Relaxed structures from a DFT study of CH3CH(CH3)OH adsorbed on Mo(110) precovered with 4.5 N(CH3)2 per nm²

They can include metastable forms and reference structures, such as a clean host or a free molecule. Learned potentials proposed many of the starting structures, and made any amorphous part.

A slab (C13H38Mo64N5O), relaxed in rev-vdW-DF2 with the first 32 atoms held:
121
Lattice="10.9074 0 0 -3.6358 10.2836 0 0 0 27.5" pbc="T T F"
Mo 0 0 6
Mo 2.727 0 6
Mo 5.454 0 6
Mo 8.181 0 6
Mo -0.909 2.571 6
Mo 1.818 2.571 6
Mo 4.545 2.571 6
Mo 7.272 2.571 6
Mo -1.818 5.142 6
Mo 0.909 5.142 6
Mo 3.636 5.142 6
Mo 6.363 5.142 6
Mo -2.727 7.713 6
Mo 0 7.713 6
Mo 2.727 7.713 6
Mo 5.454 7.713 6
Mo 0.909 1.285 8.226
Mo 3.636 1.285 8.226
Mo 6.363 1.285 8.226
Mo 9.089 1.285 8.226
Mo 0 3.856 8.226
Mo 2.727 3.856 8.226
Mo 5.454 3.856 8.226
Mo 8.181 3.856 8.226
Mo -0.909 6.427 8.226
Mo 1.818 6.427 8.226
Mo 4.545 6.427 8.226
Mo 7.272 6.427 8.226
Mo -1.818 8.998 8.226
Mo 0.909 8.998 8.226
Mo 3.636 8.998 8.226
Mo 6.363 8.998 8.226
Mo 7.247 2.582 10.424
Mo 3.657 5.133 10.448
Mo 6.376 5.129 10.438
Mo 1.78 2.605 10.486
Mo 4.507 2.599 10.469
Mo 9.981 2.591 10.481
Mo -1.793 5.119 10.468
Mo 0.943 5.101 10.497
Mo -0.026 7.729 10.466
Mo 2.702 7.735 10.482
Mo 5.455 7.728 10.451
Mo 8.162 7.726 10.454
Mo -3.619 10.267 10.468
Mo -0.881 10.252 10.492
Mo 1.84 10.268 10.451
Mo 4.571 10.267 10.46
Mo 3.627 1.306 12.526
Mo 6.344 1.3 12.513
Mo 9.105 1.288 12.5
Mo -0.882 6.431 12.523
Mo 1.816 6.406 12.541
Mo 4.53 6.428 12.533
Mo 7.273 6.45 12.535
Mo 0.912 1.285 12.574
Mo 8.136 3.886 12.649
Mo 5.465 3.822 12.665
Mo 3.641 8.954 12.652
Mo 6.404 8.953 12.706
Mo -1.805 9.058 12.716
Mo -0.084 3.881 12.937
Mo 2.722 3.86 12.935
Mo 0.946 9.009 12.881
N 4.363 4.097 14.511
N -0.551 8.913 14.519
N 2.543 9.24 14.497
H 6.298 1.132 14.609
N 1.301 3.672 14.611
N 9.098 3.846 14.561
H 4.431 6.285 14.617
H -0.5 6.79 14.739
H 6.271 10.258 14.723
H 1.147 1.52 14.773
H 3.232 0.691 14.916
H 9.36 1.76 14.853
H 8.526 5.868 14.858
H 4.449 2.077 15.128
H 1.329 5.721 15.123
H 2.487 7.213 15.093
O 5.998 9.369 15.088
C 6.46 0.204 15.21
C 4.582 5.357 15.219
C -0.624 7.709 15.345
C 1.289 2.434 15.393
C 8.949 2.646 15.379
C 8.628 4.932 15.428
C 4.627 3.076 15.533
C 2.735 8.195 15.511
C -0.505 10.028 15.463
H 7.503 0.211 15.569
H 7.887 2.46 15.618
C 1.265 4.742 15.613
H 5.608 5.39 15.617
H 6.831 7.011 15.702
H 7.633 4.681 15.844
H 2.23 2.295 15.949
H 5.681 3.125 15.877
H -1.587 7.648 15.882
H 3.785 8.177 15.857
H -3.018 9.234 15.904
H 5.795 0.342 16.087
H 0.472 2.451 16.133
H 3.883 5.482 16.07
H 0.185 7.682 16.099
H -1.422 10.099 16.08
H 0.327 4.707 16.198
C 6.85 9.08 16.234
H 0.344 9.916 16.162
H 9.488 2.741 16.345
H 2.1 4.64 16.33
H -1.602 5.108 16.29
H 3.99 3.234 16.428
H 2.097 8.384 16.399
C 6.653 7.628 16.592
H 5.629 7.447 16.953
H 10.311 0.786 17.11
H 7.357 7.326 17.383
C 6.513 10.018 17.383
H 5.461 9.893 17.684
H 7.151 9.792 18.252

A slab (C13H38Mo64N5O), relaxed in rev-vdW-DF2 with the first 32 atoms held:
121
Lattice="10.9074 0 0 -3.6358 10.2836 0 0 0 27.5" pbc="T T F"
Mo 0 0 6
Mo 2.727 0 6
Mo 5.454 0 6
Mo 8.181 0 6
Mo -0.909 2.571 6
Mo 1.818 2.571 6
Mo 4.545 2.571 6
Mo 7.272 2.571 6
Mo -1.818 5.142 6
Mo 0.909 5.142 6
Mo 3.636 5.142 6
Mo 6.363 5.142 6
Mo -2.727 7.713 6
Mo 0 7.713 6
Mo 2.727 7.713 6
Mo 5.454 7.713 6
Mo 0.909 1.285 8.226
Mo 3.636 1.285 8.226
Mo 6.363 1.285 8.226
Mo 9.089 1.285 8.226
Mo 0 3.856 8.226
Mo 2.727 3.856 8.226
Mo 5.454 3.856 8.226
Mo 8.181 3.856 8.226
Mo -0.909 6.427 8.226
Mo 1.818 6.427 8.226
Mo 4.545 6.427 8.226
Mo 7.272 6.427 8.226
Mo -1.818 8.998 8.226
Mo 0.909 8.998 8.226
Mo 3.636 8.998 8.226
Mo 6.363 8.998 8.226
Mo 8.164 0.017 10.443
Mo -0.892 2.571 10.442
Mo 4.56 2.557 10.441
Mo 7.26 2.581 10.437
Mo -1.809 5.137 10.449
Mo 2.706 0.014 10.453
Mo 1.805 2.583 10.453
Mo 3.656 5.133 10.482
Mo 0.894 5.151 10.455
Mo 6.328 5.157 10.472
Mo -2.705 7.696 10.468
Mo -0.038 7.729 10.484
Mo 2.774 7.693 10.482
Mo 5.405 7.734 10.491
Mo -3.602 10.269 10.479
Mo 1.858 10.26 10.471
Mo 3.65 1.262 12.518
Mo 9.111 1.286 12.531
Mo 2.687 3.857 12.543
Mo 8.205 3.873 12.539
Mo 7.256 6.452 12.532
Mo 0.924 8.998 12.53
Mo 6.337 8.992 12.539
Mo -0.013 3.871 12.604
Mo 1.8 6.436 12.56
Mo 0.856 1.286 12.684
Mo 6.333 1.289 12.67
Mo 5.492 3.813 12.652
Mo -0.853 6.438 12.715
Mo 4.581 6.355 12.929
Mo -1.817 9.02 12.881
Mo 3.652 9.006 12.932
N 1.476 0.274 14.499
N 6.978 0.366 14.518
N 5.002 4.694 14.537
N -1.453 7.544 14.499
H 3.471 1.123 14.634
H 9.045 1.066 14.615
N 3.918 7.595 14.596
H 2.884 4.287 14.748
H 1.928 6.754 14.735
H 7.443 6.806 14.683
H 7.087 4.752 14.949
H 0.408 8.409 14.979
H 6.874 9.751 15.042
H 5.868 8.205 15.126
H 1.418 10.03 15.143
C 2.557 0.924 15.242
C 8.1 1.007 15.21
C 3.856 4.168 15.283
H 0.404 4.884 15.254
C 8.364 6.968 15.285
C 2.737 7.19 15.362
C 5.926 0.272 15.542
H 7.839 2.03 15.527
H 4.014 3.103 15.526
C 6.136 4.581 15.47
C -0.423 7.898 15.484
C -3.193 10.282 15.504
H 2.219 1.891 15.65
C 4.932 7.906 15.609
H 8.672 6.009 15.731
H 5.602 1.281 15.871
H 6.17 3.562 15.903
H 2.29 8.041 15.898
H 0.052 0.93 15.951
H 0.287 2.854 16.025
H -0.032 7.007 16.003
H 2.917 0.3 16.083
H 8.405 0.436 16.111
H 2.986 6.424 16.112
H 8.048 7.641 16.105
H 3.708 4.702 16.241
O 0.647 4.876 16.215
H 5.136 7.027 16.247
H 9 3.928 16.281
H 6.054 5.292 16.317
H -0.842 8.578 16.25
H 4.589 8.718 16.275
H -2.785 9.669 16.331
H 2.661 10.026 16.443
C 0.178 3.648 16.789
C -1.294 3.747 17.176
H 9.264 2.814 17.648
H 2.119 3.25 17.677
H -1.447 4.577 17.884
C 1.066 3.337 17.983
H 0.763 2.394 18.462
H 0.991 4.144 18.728

A slab (C13H38Mo64N5O), relaxed in rev-vdW-DF2 with the first 32 atoms held:
121
Lattice="10.9074 0 0 -3.6358 10.2836 0 0 0 27.5" pbc="T T F"
Mo 0 0 6
Mo 2.727 0 6
Mo 5.454 0 6
Mo 8.181 0 6
Mo -0.909 2.571 6
Mo 1.818 2.571 6
Mo 4.545 2.571 6
Mo 7.272 2.571 6
Mo -1.818 5.142 6
Mo 0.909 5.142 6
Mo 3.636 5.142 6
Mo 6.363 5.142 6
Mo -2.727 7.713 6
Mo 0 7.713 6
Mo 2.727 7.713 6
Mo 5.454 7.713 6
Mo 0.909 1.285 8.226
Mo 3.636 1.285 8.226
Mo 6.363 1.285 8.226
Mo 9.089 1.285 8.226
Mo 0 3.856 8.226
Mo 2.727 3.856 8.226
Mo 5.454 3.856 8.226
Mo 8.181 3.856 8.226
Mo -0.909 6.427 8.226
Mo 1.818 6.427 8.226
Mo 4.545 6.427 8.226
Mo 7.272 6.427 8.226
Mo -1.818 8.998 8.226
Mo 0.909 8.998 8.226
Mo 3.636 8.998 8.226
Mo 6.363 8.998 8.226
Mo 2.707 0.013 10.441
Mo -0.888 2.559 10.445
Mo 1.839 2.558 10.436
Mo 6.358 5.133 10.443
Mo 2.725 7.715 10.45
Mo 5.437 0.022 10.489
Mo 8.148 0.033 10.489
Mo 10.875 0.025 10.47
Mo 7.304 2.53 10.501
Mo 4.545 2.558 10.492
Mo 0.919 5.15 10.473
Mo 3.623 5.152 10.471
Mo 9.083 5.152 10.462
Mo -2.715 7.695 10.461
Mo 0.022 7.707 10.452
Mo 5.472 7.703 10.451
Mo -0.013 3.825 12.52
Mo 8.171 3.804 12.548
Mo 5.496 3.856 12.549
Mo -1.814 9.02 12.528
Mo 3.61 9.001 12.549
Mo 6.382 8.977 12.54
Mo 4.626 6.428 12.55
Mo 0.908 8.953 12.56
Mo 0.918 1.236 12.665
Mo 3.586 1.381 12.664
Mo 2.748 3.959 12.698
Mo -0.919 6.35 12.681
Mo 1.777 6.444 12.677
Mo 7.313 6.491 12.698
Mo 6.295 1.247 12.925
Mo 9.066 1.272 12.915
N 4.663 1.338 14.54
N -0.231 1.356 14.497
N 2.465 5.428 14.486
N -2.231 6.429 14.46
H 4.425 8.966 14.485
N 7.669 0.831 14.581
H 4.611 5.822 14.577
H -0.27 3.482 14.683
H 8.538 4.326 14.784
H -1.906 8.526 14.769
H 4.891 3.433 14.88
H 0.919 9.505 14.886
H 6.953 9.568 14.976
H 0.433 5.251 15.078
C 3.666 5.887 15.184
C 4.048 9.772 15.183
C -0.001 2.575 15.266
C -2.084 7.593 15.341
C -0.054 0.249 15.443
C 4.365 0.187 15.402
C 4.47 2.535 15.374
H 7.352 2.779 15.358
C 8.509 5.276 15.35
C 1.415 5.452 15.521
H 1.056 2.655 15.579
H 3.395 2.729 15.563
H 3.542 6.915 15.569
H 3.064 9.484 15.585
H 3.304 0.192 15.717
C 7.572 1.766 15.713
H 0.997 0.179 15.786
H 7.544 5.325 15.892
H 3.899 5.227 16.05
H 1.366 6.454 15.995
H -1.21 7.463 16.013
H 7.926 7.76 15.967
H 4.782 9.711 16.007
H -1.583 5.218 16.103
H -0.634 2.628 16.176
H 4.986 0.193 16.322
H 10.227 0.386 16.345
H 8.508 1.775 16.297
H 1.625 4.713 16.323
H 6.768 1.456 16.404
H 4.973 2.434 16.357
H 5.527 7.308 16.825
C 5.535 7.433 17.922
H 3.611 8.442 17.954
O 6.279 8.653 18.116
H 7.292 6.192 18.203
H 3.513 6.68 18.218
H 5.749 5.301 18.301
C 4.105 7.582 18.429
C 6.253 6.247 18.554
H 6.331 8.82 19.074
H 4.103 7.74 19.521
H 6.26 6.341 19.653

A slab (C13H38Mo64N5O), relaxed in rev-vdW-DF2 with the first 32 atoms held:
121
Lattice="10.9074 0 0 -3.6358 10.2836 0 0 0 27.5" pbc="T T F"
Mo 0 0 6
Mo 2.727 0 6
Mo 5.454 0 6
Mo 8.181 0 6
Mo -0.909 2.571 6
Mo 1.818 2.571 6
Mo 4.545 2.571 6
Mo 7.272 2.571 6
Mo -1.818 5.142 6
Mo 0.909 5.142 6
Mo 3.636 5.142 6
Mo 6.363 5.142 6
Mo -2.727 7.713 6
Mo 0 7.713 6
Mo 2.727 7.713 6
Mo 5.454 7.713 6
Mo 0.909 1.285 8.226
Mo 3.636 1.285 8.226
Mo 6.363 1.285 8.226
Mo 9.089 1.285 8.226
Mo 0 3.856 8.226
Mo 2.727 3.856 8.226
Mo 5.454 3.856 8.226
Mo 8.181 3.856 8.226
Mo -0.909 6.427 8.226
Mo 1.818 6.427 8.226
Mo 4.545 6.427 8.226
Mo 7.272 6.427 8.226
Mo -1.818 8.998 8.226
Mo 0.909 8.998 8.226
Mo 3.636 8.998 8.226
Mo 6.363 8.998 8.226
Mo 2.706 0.013 10.44
Mo -0.888 2.56 10.445
Mo 1.839 2.558 10.435
Mo 6.359 5.134 10.444
Mo 2.725 7.714 10.45
Mo 5.437 0.022 10.49
Mo 8.148 0.034 10.49
Mo 10.875 0.026 10.47
Mo 7.304 2.53 10.501
Mo 4.545 2.559 10.492
Mo 0.92 5.149 10.473
Mo 3.624 5.152 10.472
Mo 9.084 5.152 10.462
Mo -2.715 7.695 10.46
Mo 0.022 7.707 10.452
Mo 5.472 7.703 10.451
Mo -0.012 3.825 12.521
Mo 8.172 3.803 12.547
Mo 5.497 3.857 12.549
Mo -1.814 9.021 12.525
Mo 6.383 8.976 12.538
Mo 4.627 6.428 12.551
Mo 0.909 8.953 12.56
Mo 3.611 9.001 12.551
Mo 0.916 1.237 12.666
Mo 3.584 1.382 12.663
Mo 2.749 3.963 12.701
Mo -0.917 6.348 12.681
Mo 1.778 6.445 12.68
Mo 7.315 6.492 12.699
Mo 6.293 1.25 12.922
Mo 9.064 1.273 12.914
N -0.236 1.349 14.5
N 4.66 1.339 14.538
N 2.474 5.436 14.489
N -2.225 6.43 14.462
H 4.439 8.965 14.476
N 7.662 0.826 14.575
H 4.619 5.849 14.587
H -0.278 3.472 14.695
H 8.507 4.333 14.804
H -1.888 8.529 14.761
H 4.887 3.435 14.877
H 0.906 9.506 14.883
H 6.955 9.559 14.962
H 0.442 5.242 15.075
C 3.673 5.897 15.194
C 4.032 9.762 15.168
C -0.008 2.566 15.276
C -2.067 7.597 15.333
C -0.067 0.239 15.441
C 4.361 0.189 15.401
C 4.469 2.537 15.372
H 7.345 2.77 15.361
C 8.516 5.286 15.365
C 1.423 5.446 15.522
H 3.041 9.464 15.541
H 1.048 2.645 15.59
H 3.394 2.729 15.565
H 3.543 6.92 15.591
H 3.3 0.2 15.719
C 7.566 1.756 15.713
H 0.982 0.175 15.797
H 7.567 5.36 15.933
H 1.367 6.443 16.004
H -1.194 7.467 16.008
H 7.94 7.764 15.956
H 4.735 9.701 16.018
H -1.557 5.217 16.096
H 3.911 5.231 16.052
H -0.643 2.612 16.186
H 4.986 0.19 16.318
H 10.195 0.369 16.332
H 8.503 1.762 16.295
H 1.635 4.702 16.318
H 6.766 1.44 16.404
H 4.975 2.436 16.352
H 5.84 7.656 17.001
H 4.436 7.297 18.04
C 5.529 7.414 18.03
H -3.09 9.014 17.999
H 5.986 6.455 18.312
O 5.256 9.704 18.57
C 5.954 8.513 18.989
C 7.461 8.737 19.002
H 9.183 0.157 19.134
H 7.989 7.825 19.319
H -3.173 9.543 19.701
H 5.62 8.244 20.011
